Q: What does HSE06 give for Cd3SnS2Te2 (P3m1) (at 6 GPa)?
A: The mean atomic volume is 28 Å³/atom.

Task: estimate the rVV10 result for CoW (#51).
Answer: mean atomic volume 13 Å³/atom

Q: What does GGA-PBEsol give for AlCuPt₂ (#123)?
A: The θ_D from elastic constants is 353.0 K.

Task: estimate the PET-OMat-S+D3(BJ) (machine-learned potential) result for tetragonal BaO2 (I4/mmm) (+2.4% shear strain between [001] and [110]).
Answer: strain energy 0.827 meV/atom and tangential stress 0.642 GPa

Task: estimate the r²SCAN result for Sn₃Se₂Te (#11).
Answer: minimum optical phonon frequency ω_min at the Γ point (imaginary modes negative) -33.55 cm^-1

Task: estimate the r²SCAN result for ZnMg₆O₇ (#139) (+2.4% biaxial strain parallel to (110)).
Answer: mean atomic volume 10 Å³/atom

Q: What does AM05 give for MgK₂C₂O₆ (#166) (remark: doubtful: it includes the strain energy of another functional's geometry)?
A: The heat of formation is -1.9 eV per atom.

Task: estimate the r²SCAN result for PdCa₂O₄ (#65).
Answer: calculated energy gap 1.4 eV